Calculated properties

- (100)-oriented Zn7Al surface [I4/mmm], slab thickness = 7.7 Å: PBEsol specific surface energy 1.14 J/m²
- (100)-oriented ordered AlAs0.6Sb0.4 surface [Imm2], slab thickness = 8.3 Å: r2SCAN specific surface energy 0.72 J/m²
- (110)-oriented Co4Pt5Ni surface [P4/mmm], slab thickness = 5.7 Å: MACE-MPA-0 (machine-learned potential) specific surface energy 2.05 J/m²
- (100)-oriented Nb5In2 surface [C2/m], slab thickness = 5.0 Å: PET-OMAD-S (machine-learned potential) specific surface energy 1.98 J/m²
- Ga3Al2P4Sb [R3m], (11-20) surface, 3.9 Å film: PBEsol specific surface energy 0.62 J/m²
- (001)-oriented Au3Ag2In2 surface [C2/m], slab thickness = 13.2 Å: LDA (remark: doubtful: it includes the strain energy of another functional's geometry) specific surface energy 1.24 J/m²
- half-Heusler TiIrAs [F-43m], (110) surface, 6.2 Å film: MACE-MPA-0 (machine-learned potential) specific surface energy 1.63 J/m²
- (11-20)-oriented BaZrPd2Sb2 surface [P-3m1], slab thickness = 4.6 Å: HSE06 (remark: doubtful: it includes the strain energy of another functional's geometry) specific surface energy 0.85 J/m²
- (110)-oriented Pb3Se2Te surface [P2/m], slab thickness = 11.4 Å: LDA (remark: doubtful: it includes the strain energy of another functional's geometry) specific surface energy 0.59 J/m²
- (110)-oriented Ti3Ta2Ru4Co surface [P4mm], slab thickness = 6.4 Å: PET-OMat-S (machine-learned potential) specific surface energy 2.21 J/m²
- TiVAs [P4/nmm], (100) surface, 7.1 Å film: PET-MAD-S 1.6 (machine-learned potential) specific surface energy 2.21 J/m²
- (110)-oriented TaAu2Cu surface [P4mm], slab thickness = 6.1 Å: HSE06 (remark: doubtful: it includes the strain energy of another functional's geometry) specific surface energy 1.61 J/m²
- (11-20)-oriented K2AgAuTe2 surface [P-6m2], slab thickness = 7.0 Å: PBEsol specific surface energy 0.34 J/m²
- (010)-oriented InTiF5 surface [Imm2], slab thickness = 13.4 Å: HSE12 (remark: doubtful: it includes the strain energy of another functional's geometry) specific surface energy 0.08 J/m²
- (110)-oriented LaCu2F6 surface [C2/m], slab thickness = 3.7 Å: HSE06 (remark: doubtful: it includes the strain energy of another functional's geometry) specific surface energy 0.24 J/m²
- (11-20)-oriented Sn3SeTe2 surface [P-3m1], slab thickness = 6.5 Å: MACE-MPA-0 (machine-learned potential) specific surface energy 0.39 J/m²
- (100)-oriented GdCoSi3 surface [I4mm], slab thickness = 4.0 Å: PBEsol+SOC specific surface energy 1.63 J/m²
- (100)-oriented USiSe surface [I4/mmm], slab thickness = 5.8 Å: PBEsol specific surface energy 1.52 J/m²
- (001)-oriented ScAgTe2 surface [P-42_1m], slab thickness = 18.2 Å: mBEEF (remark: doubtful: it includes the strain energy of another functional's geometry) specific surface energy 0.27 J/m²
- (100)-oriented Pd5Au surface [C2/m], slab thickness = 11.3 Å: MACE-MPA-0 (machine-learned potential) specific surface energy 1.26 J/m²
- (100)-oriented Ni6SbTe2 surface [I4mm], slab thickness = 5.6 Å: PBEsol (remark: doubtful: the cells may differ in a second way, such as a distortion that only some of them made, so their differences needn't come from the stated change) specific surface energy 1.25 J/m²
- (100)-oriented Rb2AsOF5 surface [I4mm], slab thickness = 11.8 Å: HSE06 specific surface energy 0.14 J/m²
- (100)-oriented ThRh2B2C surface [I4/mmm], slab thickness = 7.7 Å: HSE06 (remark: doubtful: it includes the strain energy of another functional's geometry) specific surface energy 2.33 J/m²
- Cd2Zn3SSe4 [C2], (100) surface, 9.1 Å film: HSE06 specific surface energy 0.69 J/m²
- (100)-oriented ordered In0.5Al0.5S surface [C2], slab thickness = 15.0 Å: r2SCAN (remark: doubtful: this method may have relaxed the cell to another structure than the given one) specific surface energy 0.08 J/m²
- (10-10)-oriented β-tellurium trioxide surface, slab thickness = 5.7 Å: PBEsol specific surface energy 1.18 J/m²
- (110)-oriented MoNiCu2 surface [P4mm], slab thickness = 9.1 Å: HSE06 (remark: doubtful: it includes the strain energy of another functional's geometry) specific surface energy 2.15 J/m²
- (11-20)-oriented BaGeAs surface [P-6m2], slab thickness = 18.3 Å: optB88-vdW (remark: doubtful: it includes the strain energy of another functional's geometry) specific surface energy 0.35 J/m²
- (11-20)-oriented AuCoS2 surface [R-3m], slab thickness = 10.0 Å: PET-OMat-S (machine-learned potential) specific surface energy 0.64 J/m²
- (110)-oriented Co3CuAl4 surface [P4/mmm], slab thickness = 8.0 Å: LDA (remark: doubtful: it includes the strain energy of another functional's geometry) specific surface energy 2.26 J/m²
- CaZnOS (calcium zinc oxysulfide) [P6_3mc], (11-20) slab, slab thickness = 7.5 Å: PBEsol specific surface energy 0.79 J/m²
- (010)-oriented Sc2InN3 surface [C2/c], slab thickness = 9.6 Å: r2SCAN specific surface energy 2.25 J/m²